Computed values

Compound, Space group, Method, Result
IrAuSn2, P-3m1, r²SCAN+rVV10, shear modulus 42 GPa; Young's modulus 114 GPa
monoclinic MgIn₁₄RuO₂₄, #5, r2SCAN, density 6.84 g/cm³; energy above competing phases 35 meV/atom; cohesive energy 4.57 eV/atom